Simulation summary

Calculations on Ba(Cs) in CsKAgGaF6 [F-43m] (1/4 substitution) with PBE+D3(BJ) (remark: doubtful: a missing or small moment may come from starting with too little spin, or none) yield a total spin magnetic moment of the cell of 0.000 μ_B and a largest local spin magnetic moment μ_spin of 0.000 μ_B.
With r2SCAN+rVV10, we obtain for Cl(Te) (site 5 of 7) in WMo3SeTe7 [P3m1] (1/28 substitution) (remark: doubtful) a total spin magnetic moment of the cell of 0.125 μ_B and a largest local spin magnetic moment μ_spin of 0.021 μ_B.
Calculations on v(K) (q = 0) in potassium hexafluoroplatinate(IV) [P-3] (periodic cell with 27 atoms) with WC yield a total spin magnetic moment of the cell of 1 μ_B and a largest local spin magnetic moment μ_spin of 0.164 μ_B.
With LAK, we obtain for v(In) (q = 0) (site 2 of 5) in In5AlN6 [P3m1] (periodic cell with 36 atoms) a total spin magnetic moment of the cell of 3 μ_B and a largest local spin magnetic moment μ_spin of 0.580 μ_B.
Calculations on a neutral Nb-on-Al antisite in AlNbO4 [Pnc2] (48-atom cell) with r2SCAN yield a total spin magnetic moment of the cell of 2 μ_B and a largest local spin magnetic moment μ_spin of 0.446 μ_B.
Calculations on v(N) (q = 0) (next to 1 Al and 3 Ga) in GaAlN2 [P3m1] (periodic cell with 32 atoms) with rSCAN (remark: doubtful) yield a total spin magnetic moment of the cell of 0.125 μ_B and a largest local spin magnetic moment μ_spin of 0.018 μ_B.
With LDA, we obtain for v(Cd) (q = 0) in KCdSb [P4/nmm] (periodic cell with 24 atoms) (remark: doubtful: the moment doesn't fit the electron count, so bands are partly filled on this k-mesh) a total spin magnetic moment of the cell of 0.641 μ_B and a largest local spin magnetic moment μ_spin of 0.104 μ_B.
With SCAN, we obtain for v(As) (q = 0) (next to 3 Ga and 1 In) in InGa2AlAs4 [Pm] (periodic cell with 32 atoms) (remark: doubtful) a total spin magnetic moment of the cell of 0.167 μ_B and a largest local spin magnetic moment μ_spin of 0.019 μ_B.
Calculations on Se(F) in calcium fluoride [Fm-3m] (1/16 substitution) with PBEsol yield a total spin magnetic moment of the cell of 1 μ_B and a largest local spin magnetic moment μ_spin of 0.482 μ_B.
Calculations on Ga(Al) in MnFe2Al [Immm] (+0.75% biaxial strain in the (100) plane (cubic {110}), 1 in 8 substituted) with optB88-vdW yield a total spin magnetic moment of the cell of 0.014 μ_B and a largest local spin magnetic moment μ_spin of 2.137 μ_B.
Calculations on Ga(Ti) in titanium dioxide-II [Pbcn] (12.5% Ga doping) with r2SCAN yield a total spin magnetic moment of the cell of 1 μ_B and a largest local spin magnetic moment μ_spin of 0.235 μ_B.
With revPBE+D3(BJ), we obtain for v(In) (q = 0) (site 2 of 5) in In5GaN6 [P3m1] (periodic cell with 36 atoms) a total spin magnetic moment of the cell of 3.005 μ_B and a largest local spin magnetic moment μ_spin of 0.510 μ_B.
With PBEsol, we obtain for Ti(Ta) (site 1 of 3) in Ta3NbN4O4 [Cm] (1/12 substitution) a total spin magnetic moment of the cell of 0.994 μ_B and a largest local spin magnetic moment μ_spin of 0.092 μ_B.
With r2SCAN, we obtain for v(Si) (q = 0) (next to 1 C) in GeSiCSn [P3m1] (periodic cell with 32 atoms) (remark: doubtful) a total spin magnetic moment of the cell of 0.445 μ_B and a largest local spin magnetic moment μ_spin of 0.386 μ_B.
Calculations on Br(Te) in Bi2TeI [R-3m] (25% Br doping) with PBE+D3(BJ) (remark: doubtful) yield a total spin magnetic moment of the cell of 0.306 μ_B and a largest local spin magnetic moment μ_spin of 0.098 μ_B.
Calculations on Ag substituting for Cd (site 3 of 4) in MgCd4ZnS6 [P3m1] (1 in 16) with r2SCAN (remark: doubtful: the moment doesn't fit the electron count, so bands are partly filled on this k-mesh) yield a total spin magnetic moment of the cell of 0.791 μ_B and a largest local spin magnetic moment μ_spin of 0.164 μ_B.
With PBE, we obtain for La(Ba) in Ba2ZrPbO6 [Fm-3m] (1/8 substitution) (remark: doubtful: the moment doesn't fit the electron count, so bands are partly filled on this k-mesh) a total spin magnetic moment of the cell of 0.630 μ_B and a largest local spin magnetic moment μ_spin of 0.026 μ_B.
Calculations on N(O) (site 1 of 8) in Zn2InAl3O8 [P1] (1/16 substitution) with PBEsol yield a total spin magnetic moment of the cell of 1 μ_B and a largest local spin magnetic moment μ_spin of 0.406 μ_B.
Calculations on O substituting for F (site 1 of 3) in Na3Ag2F5 [Immm] (20% O) with SCAN (remark: doubtful) yield a total spin magnetic moment of the cell of 0.429 μ_B and a largest local spin magnetic moment μ_spin of 0.270 μ_B.
Calculations on v(Y) (q = 0) (site 2 of 2) in YScAlN3 [P1] (periodic cell with 24 atoms) with PBEsol (remark: doubtful: it relaxed to a cell whose proportions differ from the given one's by over 8%) yield a total spin magnetic moment of the cell of 0.747 μ_B and a largest local spin magnetic moment μ_spin of 0.120 μ_B.
With optB88-vdW, we obtain for N(i) (q = 0) in Sc2In2GaN5 [R3m] (periodic cell with 30 atoms) a total spin magnetic moment of the cell of 1 μ_B and a largest local spin magnetic moment μ_spin of 0.202 μ_B.
With PBE+D3(BJ), we obtain for Zn(Al) (site 1 of 2) in InAl5N6 [P31m] (1/15 substitution) a total spin magnetic moment of the cell of 0.957 μ_B and a largest local spin magnetic moment μ_spin of 0.310 μ_B.
With PBEsol, we obtain for v(Si) (q = 0) in SiGe3 [P-4m2] (periodic cell with 32 atoms) (remark: doubtful) a total spin magnetic moment of the cell of 0.410 μ_B and a largest local spin magnetic moment μ_spin of 0.017 μ_B.
Calculations on Cl(N) (q = 0) in rhenium nitride tetrachloride [I4] (periodic cell with 24 atoms) with rev-vdW-DF2 (remark: doubtful: the moment doesn't fit the electron count, so bands are partly filled on this k-mesh) yield a total spin magnetic moment of the cell of 1.675 μ_B and a largest local spin magnetic moment μ_spin of 0.523 μ_B.